When La2Ni3Ge (P-6m2) is calculated with r2SCAN, the single-crystal elastic constant C11 is 145 GPa, the single-crystal elastic constant C12 is 92.6 GPa, the single-crystal elastic constant C13 is 59.8 GPa, the single-crystal elastic constant C33 is 124 GPa and the single-crystal elastic constant C44 is 28.5 GPa.
We ran r²SCAN+rVV10 on Cs2PtSb2 (Cmcm) and found that its single-crystal elastic constant C11 is 25.8 GPa, its single-crystal elastic constant C12 is 14.3 GPa, its single-crystal elastic constant C13 is 5.7 GPa, its single-crystal elastic constant C22 is 31.7 GPa, its single-crystal elastic constant C23 is 19.9 GPa and its single-crystal elastic constant C33 is 37.7 GPa.
We ran r²SCAN+U on MnV2O4 (I41/a) and found that its single-crystal elastic constant C11 is 274 GPa, its single-crystal elastic constant C12 is 122 GPa, its single-crystal elastic constant C13 is 146 GPa, its single-crystal elastic constant C33 is 207 GPa, its single-crystal elastic constant C44 is 74.1 GPa and its single-crystal elastic constant C66 is 47.5 GPa.
When ScZrFeNi (P4mm) is calculated with r2SCAN, the single-crystal elastic constant C11 is 205 GPa, the single-crystal elastic constant C12 is 73.5 GPa, the single-crystal elastic constant C13 is 60.2 GPa, the single-crystal elastic constant C33 is 183 GPa, the single-crystal elastic constant C44 is 37.3 GPa and the single-crystal elastic constant C66 is 45.0 GPa.
When TiGa3 (I4/mmm) is calculated with r2SCAN, the single-crystal elastic constant C11 is 223 GPa, the single-crystal elastic constant C12 is 69.7 GPa, the single-crystal elastic constant C13 is 53.7 GPa, the single-crystal elastic constant C33 is 211 GPa, the single-crystal elastic constant C44 is 72.1 GPa and the single-crystal elastic constant C66 is 89.6 GPa.
When Ti4Ta2Ga3C3 (C2/c) is calculated with r2SCAN, the single-crystal elastic constant C44 is 134 GPa, the single-crystal elastic constant C55 is 134 GPa, the single-crystal elastic constant C66 is 132 GPa, the single-crystal elastic constant C15 is 0.1 GPa, the single-crystal elastic constant C25 is 0.0 GPa and the single-crystal elastic constant C35 is -0.3 GPa.
When Ca2Ir4AlSi3 (P-4m2) is calculated with r2SCAN, the single-crystal elastic constant C11 is 241 GPa, the single-crystal elastic constant C12 is 115 GPa, the single-crystal elastic constant C13 is 128 GPa, the single-crystal elastic constant C33 is 226 GPa, the single-crystal elastic constant C44 is 56.0 GPa and the single-crystal elastic constant C66 is 86.1 GPa.
When ScHf2N2 (Immm) is calculated with r2SCAN, the single-crystal elastic constant C44 is 109 GPa, the single-crystal elastic constant C55 is 69.2 GPa and the single-crystal elastic constant C66 is 140 GPa.